Relaxed structures from a DFT study of the reaction Co(acac)2* → Co(CH3C(O)CHC(CH2)O)(acac)* + H* on Si-terminated CoSi2(111) precovered with 2.7 acac per nm²

They can include metastable forms and reference structures, such as a clean host or a free molecule. Learned potentials proposed many of the starting structures, and made any amorphous part.

A slab (C20Co48H28O8Si96), relaxed in rev-vdW-DF2 with the first 72 atoms held:
200
Lattice="13.1029 0 0 -6.5515 11.3475 0 0 0 30" pbc="T T F"
Si 4.368 0 6
Si 10.919 0 6
Si 1.092 1.891 6
Si 7.643 1.891 6
Si -2.184 3.783 6
Si 4.368 3.783 6
Si 1.092 5.674 6
Si 7.643 5.674 6
Si -2.184 7.565 6
Si 4.368 7.565 6
Si -5.46 9.456 6
Si 1.092 9.456 6
Co 2.184 0 6.772
Co 8.735 0 6.772
Co -1.092 1.891 6.772
Co 5.46 1.891 6.772
Co 2.184 3.783 6.772
Co 8.735 3.783 6.772
Co -1.092 5.674 6.772
Co 5.459 5.674 6.772
Co -4.368 7.565 6.772
Co 2.184 7.565 6.772
Co -1.092 9.456 6.772
Co 5.459 9.456 6.772
Si 0 0 7.544
Si 6.551 0 7.544
Si 3.276 1.891 7.544
Si 9.827 1.891 7.544
Si 0 3.783 7.544
Si 6.551 3.783 7.544
Si -3.276 5.674 7.544
Si 3.276 5.674 7.544
Si 0 7.565 7.544
Si 6.551 7.565 7.544
Si -3.276 9.456 7.544
Si 3.276 9.456 7.544
Si 2.184 0 9.088
Si 8.735 0 9.088
Si -1.092 1.891 9.088
Si 5.46 1.891 9.088
Si 2.184 3.783 9.088
Si 8.735 3.783 9.088
Si -1.092 5.674 9.088
Si 5.459 5.674 9.088
Si -4.368 7.565 9.088
Si 2.184 7.565 9.088
Si -1.092 9.456 9.088
Si 5.459 9.456 9.088
Co 0 0 9.861
Co 6.551 0 9.861
Co 3.276 1.891 9.861
Co 9.827 1.891 9.861
Co 0 3.783 9.861
Co 6.551 3.783 9.861
Co -3.276 5.674 9.861
Co 3.276 5.674 9.861
Co 0 7.565 9.861
Co 6.551 7.565 9.861
Co -3.276 9.456 9.861
Co 3.276 9.456 9.861
Si 4.368 0 10.633
Si 10.919 0 10.633
Si 1.092 1.891 10.633
Si 7.643 1.891 10.633
Si -2.184 3.783 10.633
Si 4.368 3.783 10.633
Si 1.092 5.674 10.633
Si 7.643 5.674 10.633
Si -2.184 7.565 10.633
Si 4.368 7.565 10.633
Si -5.46 9.456 10.633
Si 1.092 9.456 10.633
Si 3.285 1.891 12.184
Si 9.81 1.882 12.175
Si 0.004 3.783 12.169
Si 6.546 3.789 12.185
Si -3.273 5.686 12.175
Si 3.292 5.661 12.18
Si 0.001 7.553 12.18
Si 6.548 7.569 12.184
Si -3.278 9.455 12.184
Si 3.278 9.451 12.18
Si -0.003 11.336 12.175
Si 6.539 11.329 12.172
Co 4.37 0 12.937
Co 1.098 1.877 12.927
Co 7.62 1.885 12.945
Co 1.105 5.668 12.94
Co 4.372 7.562 12.947
Co 1.094 9.436 12.918
Co 7.642 9.45 12.945
Co -2.184 3.783 12.974
Co 4.383 3.771 12.971
Co 7.641 5.689 12.951
Co -2.177 7.573 12.95
Co 4.351 11.338 12.974
Si -1.086 1.886 13.586
Si 8.725 3.779 13.624
Si 8.714 -0.001 13.719
Si 5.448 1.879 13.739
Si 2.179 3.77 13.668
Si -1.087 5.676 13.675
Si 5.452 5.675 13.71
Si 2.204 7.547 13.695
Si -4.351 7.565 13.724
Si -1.081 9.47 13.712
Si 5.459 9.457 13.71
Si -4.37 11.339 13.692
Si 1.128 9.391 15.19
Si -2.214 11.342 15.247
Si 1.042 1.852 15.251
Si 7.601 1.893 15.274
Si 4.363 3.741 15.299
Si -2.199 3.838 15.334
Si 1.114 5.683 15.269
Si 7.621 5.741 15.269
Si 4.391 7.587 15.277
Si -2.142 7.658 15.273
Si 7.64 9.424 15.259
Si 4.261 11.301 15.33
Co 11.922 1.861 15.805
Co 2.144 3.743 15.938
Co 8.696 3.819 15.855
Co -1.076 5.738 15.943
Co 5.424 5.677 16.005
Co -4.321 7.576 16.041
Co 2.245 7.551 15.999
Co 5.461 9.48 16.004
Co -4.404 11.303 15.979
Co 2.033 11.328 16.044
Co 5.439 1.844 16.055
Co -1.002 9.582 16.05
Si 3.191 1.871 16.614
Si 6.549 3.813 16.623
Si 0.031 7.593 16.645
Si -0.011 0.033 16.711
Si 9.749 1.884 16.655
Si -0.035 3.763 16.652
Si -3.25 5.68 16.707
Si 6.564 7.574 16.706
Si -3.212 9.477 16.697
Si 3.229 5.565 16.764
Si 3.239 9.527 16.788
Si 0.335 10.817 17.408
O 6.153 0.828 18.328
O 9.915 2.344 18.327
O -0.135 0.676 18.366
O -0.273 3.535 18.353
O 9.907 5.099 18.36
H 2.503 7.592 18.419
O 3.354 5.319 18.561
O 3.654 9.751 18.557
O 0.661 9.871 18.907
H -4.243 10.965 18.888
H 3.909 2.111 19.167
C 3.297 7.549 19.178
H 8.116 6.801 19.313
C 0.701 0.892 19.351
C 9.202 4.978 19.448
C 3.78 6.266 19.382
C 3.888 8.796 19.416
C 5.485 0.706 19.457
C 9.319 2.469 19.48
C 0.262 3.365 19.533
H 8.708 0.427 19.564
H 5.732 5.532 19.703
C -4.956 11.119 19.735
H 5.399 2.803 19.792
H 0.95 5.358 19.829
H -5.509 10.172 19.819
C 4.745 1.921 19.877
C -0.19 9.813 19.903
C 0.773 2.147 19.982
C 8.958 3.716 20.01
H -0.564 7.74 20.024
C 8.708 6.245 20.067
H 5.886 8.755 20.12
C 9.099 1.202 20.241
C -1.064 10.861 20.189
C 4.85 5.81 20.313
H -3.541 6.898 20.316
C 0.338 4.609 20.361
H -0.672 5.038 20.469
C 4.901 9.13 20.461
H 10.075 0.828 20.599
H 4.982 10.22 20.558
C -0.16 8.539 20.675
H -4.391 11.321 20.654
H 4.517 4.894 20.825
H 4.346 1.831 20.895
H 1.319 2.177 20.927
H 0.878 8.255 20.906
H 8.448 3.702 20.975
H 8.106 6.067 20.967
H 8.432 1.341 21.102
H 5.134 6.56 21.058
H -1.699 10.79 21.072
H 0.765 4.425 21.356
H 4.674 8.677 21.435
H -0.756 8.593 21.594
